DFT results

- inverse spinel zinc orthostannate in P4$_1$22, Mo dopant on a Zn site, Wyckoff 4a site, 6-fold coordinated by O, mean neighbour distance 2.13 Å: DFT-HSE06 Mo–O nearest-neighbour bond length for charge +1 2.09 Å, Mo off-site displacement, q = +1 0.08 Å
- rhombohedral barium titanate, Mo at an interstitial site: DFT-r2SCAN (remark: this charge state isn't settled) Mo–O nearest-neighbour bond length for charge 0 2.13 Å